With GGA-PBE, we obtain for delta′-dititanium nitride (biaxial ε∥ = -0.8%, (001) plane) a DOS within ~0.2 eV of EF of 0.426 states/eV per atom, a strain-induced change in total energy of 2.394 meV/atom and an average of the two in-plane principal stresses (tension taken as positive) of -3.744 GPa.

With LDA, we obtain for Li6NSb (#187) a DOS within ~0.2 eV of EF of 0.033 states/eV per atom.